| compound | symmetry | system | functional | remark | result |
|---|---|---|---|---|---|
| Ca2As2O7 | P-1 | - | HSE06 | - | calculated direct band gap 5.562 eV; median optical excitation energy 11.90 eV |
| La4PdCuZn2 | #187 | - | r2SCAN+D3(BJ) | - | lowest optical-branch frequency at the BZ center (negative for an imaginary mode) 30.32 cm^-1 |
| TlCuO | P21/m | - | WC | - | mean density of states in a window of roughly ±0.4 eV centred on EF 0.191 states/eV per atom |
| Cs5AuO2Te | P4/mmm | - | MVS | - | median optical excitation energy 6.633 eV |
| ZnCd2Sn3O6 | #99 | 6 GPa | rev-vdW-DF2 | - | ΔV/V -13.98 % |
| MnIrO4 | #10 | -1% isotropic strain within the (100) plane | r2SCAN | doubtful | net magnetic moment μ 0.3 Bohr magnetons per atom |
| CuBiO2 | Pma2 | - | rev-vdW-DF2 | - | lowest optical-branch frequency at the BZ center (negative for an imaginary mode) -109.1 cm^-1 |
| CsRb2MnO4 | #121 | - | PBEsol+SOC | - | net magnetic moment μ 0.2 Bohr magnetons per atom |
| SrCaCo2In8 | #25 | - | r2SCAN | - | D_calc 7.072 g cm⁻³; mean nearest-neighbour (NN) spacing 2.766 Å; unit-cell parameter a 4.255 Å; unit-cell edge length b 8.543 Å; lattice parameter c 7.519 Å; mean bond length between the Co site and its 9 nearest neighbours 2.775 Å |
| WRu5Al4 | #123 | - | PBEsol | - | C33 353.3 GPa; C44 135.5 GPa; Poisson's ratio (Hill) 0.294; aggregate compressional wave velocity VP 6.250 km s⁻¹; polycrystalline transverse sound velocity 3.374 km s⁻¹; Debye temperature from elastic wave velocities 471.1 K |
| KRbCd2Sb2Cl12 | #5 | lattice fixed to that of KRbCd2Ir2Cl12 | r2SCAN | - | electron band mass 1.76 m_e |
| Zr2CrMnCo2 | Cmcm | -3% biaxial strain in the (100) plane | HSE06 | doubtful: it relaxed to a cell whose proportions differ from the given one's by over 8% | net magnetic moment μ 1.4 Bohr magnetons per atom |
| Sc6CN2 | C2/m | - | optB88-vdW | doubtful: it includes the strain energy of another functional's geometry | ΔEf -1.2 eV atom⁻¹ |
| CuBSSe | #9 | 12 GPa | PBEsol | - | orientationally averaged effective hole mass (harmonic average) 0.325 m_e |
| MgCdZn4Te6 | #156 | - | GW (G0W0 from r2SCAN) | - | calculated direct band gap 2.114 eV |
| PbGeSi4N8 | #6 | - | r2SCAN | - | atomic volume 12 Å³ per atom |